{"formula": "amorphous oxide with a metal composition of In:Ga:Zn = 1:4:1", "case": "O atom (bonded to 2 In and 1 Ga; 3.99 Å from the defect) at an O vacancy holding one H (charge -1; as H on metal; the missing O was bonded to 1 In and 2 Ga; nearest metals Ga at 1.4 Å, In at 1.9 Å, Ga at 2.1 Å, In at 3.4 Å and Ga at 3.5 Å)", "xc": "LAK on r2SCAN geometries", "remark": "such values missed their lab check; a learned potential made the glass; metals trap two of the electrons, and in HSE06 such forms are almost never as stable as charge +1", "¹⁷O C_Q [MHz]": 4.18}
{"formula": "amorphous oxide with a metal composition of In:Ga:Zn = 5:1:3", "case": "O atom (bonded to 4 In; 2.37 Å from the defect) at interstitial H (charge +1; as a hydroxyl; nearest metals Zn at 2.4 Å, In at 2.5 Å, In at 2.8 Å, In at 3.0 Å and In at 3.1 Å)", "xc": "LAK on r2SCAN geometries", "remark": "such values missed their lab check; a learned potential made the glass", "¹⁷O C_Q [MHz]": -2.29}
{"formula": "amorphous In-Zn oxide (In:Zn = 1:3)", "case": "O atom (bonded to 2 In and 2 Zn at 2.05 to 2.24 Å), defect-free, quenched sample 3", "xc": "r2SCAN", "remark": "such values missed their lab check; a learned potential made the glass", "¹⁷O C_Q [MHz]": 3.05, "quadrupolar asymmetry parameter ηQ": 0.64}
{"formula": "amorphous oxide with a metal composition of In:Ga:Zn = 4:2:3", "case": "O atom (bonded to 1 In and 2 Ga; 2.51 Å from the defect) at an O vacancy holding two H (charge 0; as two H on metals; the missing O was bonded to 3 In; nearest metals In at 2.0 Å, In at 2.2 Å, In at 2.3 Å, Ga at 3.0 Å and Zn at 3.1 Å)", "xc": "r2SCAN", "remark": "such values missed their lab check; a learned potential made the glass", "¹⁷O C_Q [MHz]": 4.16, "quadrupolar asymmetry parameter ηQ": 0.54}
{"formula": "amorphous oxide with a metal composition of In:Ga:Zn = 1:3:2", "case": "O atom (of a hydroxyl; neighbours Ga at 2.05 Å (which has 5 O), Zn at 2.09 Å (4 O), Zn at 2.30 Å (5 O); H at 0.971 Å; 0.97 Å from the defect) at interstitial H (charge -1; as a hydroxyl; nearest metals Zn at 2.4 Å, Zn at 2.5 Å, Ga at 2.5 Å, Zn at 2.8 Å and In at 3.1 Å)", "xc": "HSE06 on r2SCAN geometries", "remark": "such values missed their lab check; a learned potential made the glass; metals trap two of the electrons, and in HSE06 such forms are almost never as stable as charge +1; includes a lasting rearrangement of the glass", "¹⁷O C_Q [MHz]": -6.00, "quadrupolar asymmetry parameter ηQ": 0.30}
{"formula": "amorphous InGaZnO4 (cooled at 270 K/ps)", "case": "O atom (bonded to 1 In, 1 Ga and 1 Zn; 3.82 Å from the defect) at an O vacancy (charge +2; the missing O was bonded to 1 In, 1 Ga and 2 Zn; nearest metals In at 2.2 Å, Ga at 2.4 Å, Zn at 2.4 Å, Zn at 2.5 Å and In at 3.6 Å)", "xc": "HSE06 on r2SCAN geometries", "remark": "such values missed their lab check; a learned potential made the glass; the sign means little, as η is near 1", "¹⁷O C_Q [MHz]": -4.65}
{"formula": "amorphous oxide with a metal composition of In:Ga:Zn = 2:1:1", "case": "O atom (bonded to 2 In and 1 Zn; 3.76 Å from the defect) at interstitial H (charge -1; as a hydroxyl; nearest metals Ga at 2.3 Å, Zn at 2.5 Å, In at 2.7 Å, In at 2.8 Å and Zn at 2.8 Å)", "xc": "LAK on r2SCAN geometries", "remark": "such values missed their lab check; a learned potential made the glass; it may ionize in a larger cell; metals trap two of the electrons, and in HSE06 such forms are almost never as stable as charge +1; includes a lasting rearrangement of the glass", "¹⁷O C_Q [MHz]": 5.10}
{"formula": "amorphous In-Ga-Zn oxide (In:Ga:Zn = 1:1:4)", "case": "O atom (bonded to 2 In and 1 Zn; 3.51 Å from the defect) at an O vacancy (charge 0; the missing O was bonded to 1 In, 1 Ga and 1 Zn; nearest metals In at 1.1 Å, Zn at 1.8 Å, Ga at 2.9 Å, Zn at 3.1 Å and Zn at 3.3 Å)", "xc": "HSE06 on r2SCAN geometries", "remark": "such values missed their lab check; a learned potential made the glass", "¹⁷O C_Q [MHz]": 5.92}
{"formula": "amorphous oxide with a metal composition of In:Ga:Zn = 5:1:6", "case": "O atom (bonded to 2 In and 2 Zn; 3.59 Å from the defect) at interstitial H (charge +1; as a hydroxyl; nearest metals Zn at 2.4 Å, Zn at 2.6 Å, In at 2.7 Å, In at 2.9 Å and Zn at 3.0 Å)", "xc": "r2SCAN", "remark": "such values missed their lab check; a learned potential made the glass", "¹⁷O C_Q [MHz]": -2.03, "quadrupolar asymmetry parameter ηQ": 0.51}
{"formula": "amorphous In-Ga mixed oxide with a molar In-to-Ga ratio of 1:1", "case": "O atom (bonded to 3 Ga; 2.54 Å from the defect) at an O vacancy (charge +2; the missing O was bonded to 2 In and 1 Ga; nearest metals In at 2.2 Å, In at 2.2 Å, Ga at 2.3 Å, Ga at 3.5 Å and Ga at 3.5 Å)", "xc": "HSE06 on r2SCAN geometries", "remark": "such values missed their lab check; a learned potential made the glass", "¹⁷O C_Q [MHz]": 5.35}
{"formula": "amorphous In2O3", "case": "O atom (bonded to 4 In; 2.72 Å from the defect) at an O vacancy (charge +2; the missing O was bonded to 4 In; nearest metals In at 2.3 Å, In at 2.5 Å, In at 2.5 Å, In at 2.6 Å and In at 3.1 Å)", "xc": "r2SCAN", "remark": "such values missed their lab check; a learned potential made the glass", "¹⁷O C_Q [MHz]": 2.58, "quadrupolar asymmetry parameter ηQ": 0.21}
{"formula": "amorphous oxide with a metal composition of In:Ga:Zn = 10:1:1", "case": "O atom (bonded to 3 In and 1 Zn; 2.84 Å from the defect) at an O vacancy (charge +2; the missing O was bonded to 3 In and 1 Zn; nearest metals Zn at 2.1 Å, In at 2.2 Å, In at 2.3 Å, In at 2.3 Å and Ga at 3.4 Å)", "xc": "r2SCAN", "remark": "such values missed their lab check; a learned potential made the glass", "¹⁷O C_Q [MHz]": 1.52, "quadrupolar asymmetry parameter ηQ": 0.59}
{"formula": "amorphous Ga-Zn mixed oxide with a molar Ga-to-Zn ratio of 2:1", "case": "O atom (bonded to 3 Ga; 2.46 Å from the defect) at an O vacancy holding two H (charge 0; as two H on metals; the missing O was bonded to 3 Ga; nearest metals Ga at 1.9 Å, Ga at 2.0 Å, Ga at 2.4 Å, Ga at 3.3 Å and Ga at 3.4 Å)", "xc": "HSE06 on r2SCAN geometries", "remark": "such values missed their lab check; a learned potential made the glass; the sign means little, as η is near 1", "¹⁷O C_Q [MHz]": 4.75}
{"formula": "amorphous In-Ga-Zn oxide (In:Ga:Zn = 3:1:1)", "case": "O atom (bonded to 3 In and 1 Ga; 3.35 Å from the defect) at interstitial H (charge +1; as a hydroxyl; nearest metals In at 2.5 Å, In at 2.8 Å, In at 2.9 Å, In at 3.1 Å and In at 3.1 Å)", "xc": "HSE06 on r2SCAN geometries", "remark": "such values missed their lab check; a learned potential made the glass", "¹⁷O C_Q [MHz]": 3.09}
{"formula": "amorphous In-Ga-Zn oxide (In:Ga:Zn = 1:3:6)", "case": "O atom (bonded to 1 Ga and 3 Zn; 2.46 Å from the defect) at an O vacancy (charge 0; the missing O was bonded to 1 Ga and 2 Zn; nearest metals Ga at 1.5 Å, Zn at 1.6 Å, Zn at 2.6 Å, Ga at 2.9 Å and Zn at 3.7 Å)", "xc": "r2SCAN", "remark": "such values missed their lab check; a learned potential made the glass; includes a lasting rearrangement of the glass", "¹⁷O C_Q [MHz]": 1.17, "quadrupolar asymmetry parameter ηQ": 0.60}
{"formula": "amorphous In-Ga-Zn oxide (In:Ga:Zn = 3:1:2)", "case": "O atom (bonded to 1 In, 1 Ga and 3 Zn; to 1 Ga and 3 Zn without the defect; 3.02 Å from the defect) at an O vacancy (charge 0; the missing O was bonded to 1 In, 2 Ga and 1 Zn; nearest metals In at 1.7 Å, Ga at 2.0 Å, Zn at 2.1 Å, Ga at 2.2 Å and In at 3.7 Å)", "xc": "LAK on r2SCAN geometries", "remark": "such values missed their lab check; a learned potential made the glass; it may ionize in a larger cell", "¹⁷O C_Q [MHz]": 2.29}
{"formula": "amorphous Ga-Zn oxide (Ga:Zn = 1:1)", "case": "O atom (bonded to 1 Ga and 2 Zn; 3.37 Å from the defect) at an O vacancy (charge 0; the missing O was bonded to 2 Ga and 2 Zn; nearest metals Ga at 1.4 Å, Ga at 1.6 Å, Zn at 2.3 Å, Zn at 2.8 Å and Zn at 2.9 Å)", "xc": "HSE06 on r2SCAN geometries", "remark": "such values missed their lab check; a learned potential made the glass", "¹⁷O C_Q [MHz]": 4.13}
{"formula": "amorphous In-Zn mixed oxide with a molar In-to-Zn ratio of 2:1", "case": "O atom (bonded to 3 In at 2.09 to 2.14 Å), pristine, quenched model 2", "xc": "LAK on r2SCAN geometries", "remark": "such values missed their lab check; a learned potential made the glass", "¹⁷O C_Q [MHz]": 5.18}
{"formula": "amorphous In-Zn mixed oxide with a molar In-to-Zn ratio of 1:1", "case": "O atom (bonded to 2 In and 2 Zn at 2.03 to 2.34 Å), pristine, quenched model 2", "xc": "LAK on r2SCAN geometries", "remark": "such values missed their lab check; a learned potential made the glass", "¹⁷O C_Q [MHz]": 3.97}
{"formula": "amorphous Ga-Zn mixed oxide with a molar Ga-to-Zn ratio of 1:5", "case": "O atom (bonded to 4 Zn; 3.89 Å from the defect) at interstitial H (charge -1; as H on metal; nearest metals Ga at 1.6 Å, Zn at 2.0 Å, Zn at 2.8 Å, Zn at 2.9 Å and Zn at 3.1 Å)", "xc": "HSE06 on r2SCAN geometries", "remark": "such values missed their lab check; a learned potential made the glass; usually not the lowest form at this charge; includes a lasting rearrangement of the glass", "¹⁷O C_Q [MHz]": -2.55}
{"formula": "amorphous oxide with a metal composition of In:Ga:Zn = 4:1:1", "case": "O atom (bonded to 3 In; 3.80 Å from the defect) at an O vacancy holding two H (charge +2; as one H on metal and a hydroxyl; the missing O was bonded to 4 In; nearest metals In at 2.1 Å, In at 2.2 Å, In at 2.3 Å, In at 2.7 Å and In at 3.6 Å)", "xc": "LAK on r2SCAN geometries", "remark": "such values missed their lab check; a learned potential made the glass; includes a lasting rearrangement of the glass", "¹⁷O C_Q [MHz]": 5.20}
{"formula": "amorphous oxide with a metal composition of In:Ga:Zn = 2:2:1", "case": "O atom (bonded to 2 In, 1 Ga and 1 Zn at 1.85 to 2.35 Å), pristine, quenched model 3", "xc": "r2SCAN", "remark": "such values missed their lab check; a learned potential made the glass", "¹⁷O C_Q [MHz]": -1.92, "quadrupolar asymmetry parameter ηQ": 0.53}
{"formula": "amorphous oxide with a metal composition of In:Ga:Zn = 1:1:2", "case": "O atom (bonded to 1 In, 1 Ga and 2 Zn; 2.93 Å from the defect) at an O vacancy (charge 0; the missing O was bonded to 1 In, 1 Ga and 2 Zn; nearest metals Zn at 1.8 Å, Ga at 2.1 Å, In at 2.5 Å, Zn at 2.6 Å and Zn at 2.9 Å)", "xc": "r2SCAN", "remark": "such values missed their lab check; a learned potential made the glass", "¹⁷O C_Q [MHz]": -3.37, "quadrupolar asymmetry parameter ηQ": 0.84}